r²SCAN predicts that a neutral Sr vacancy (next to 3 Pd) in Sr8Pd5Au in I-4 (28-atom cell) (remark: doubtful: the cell, or its vacuum, may be too small for this result) has a mean outward displacement of first-shell atoms from the defect site of 0.775 angstrom and a largest host-atom relaxation distance of 1.113 angstrom.